Computed values

The point defect Be_i in Sc4HfN5 (Immm, orthorhombic) was studied in r²SCAN, where its Be binding energy (one added atom) equals -3.73 eV, its volume change on inserting one Be atom equals 6.0 Å3 and its net cell magnetic moment change ΔM for one added Be atom equals 0.00 μB. The point defect Be_i in Sr2GeO4 (Pna2_1, orthorhombic) was studied in r²SCAN (remark: with the framework broken), where its Be binding energy (one added atom) equals -0.54 eV. The point defect Be_i in NiPtSi2 (P2_1/m, monoclinic) was studied in r²SCAN, where its Be binding energy (one added atom) equals -0.87 eV, its volume change on inserting one Be atom equals 8.0 Å3 and its net cell magnetic moment change ΔM for one added Be atom equals 0.00 μB. Within r²SCAN, the point defect Be_i in cubic perovskite SrTaO3 is found to have a Be binding energy (one added atom) of -3.27 eV, a volume change on inserting one Be atom of -3.5 Å3 and a net cell magnetic moment change ΔM for one added Be atom of 0.00 μB. The point defect Be_i in ZrNbC2 (R-3m, rhombohedral) was studied in r²SCAN, where its Be binding energy (one added atom) equals -2.23 eV, its volume change on inserting one Be atom equals 8.3 Å3 and its net cell magnetic moment change ΔM for one added Be atom equals 0.00 μB. The point defect Be_i in Zr3PbO (Cmcm, orthorhombic) was studied in r²SCAN (remark: with one O atom pushed out of its site, with the framework broken), where its Be binding energy (one added atom) equals -0.94 eV. Within r²SCAN, the point defect Be_i in CoNi3Si4 (P2_1/m, monoclinic) is found to have a Be binding energy (one added atom) of -0.51 eV, a volume change on inserting one Be atom of 7.2 Å3 and a net cell magnetic moment change ΔM for one added Be atom of 0.00 μB.